Simulation summary

Task: estimate the HSE06 result for Ru$_{2}$P$_{2}$SeS in P$\bar{1}$ (m/n superlattice, m = 4, n = 4).
Answer: mean distance from S to its 4 nearest neighbours 2.303 Å

Q: What does HSE06 give for monoclinic Mg3Cd3SeSTe4 in Cm, No. 8 (2 + 2 superlattice)?
A: The mean distance from S to its 4 nearest neighbours is 2.545 Å and the mean distance from Se to its 4 nearest neighbours is 2.639 Å.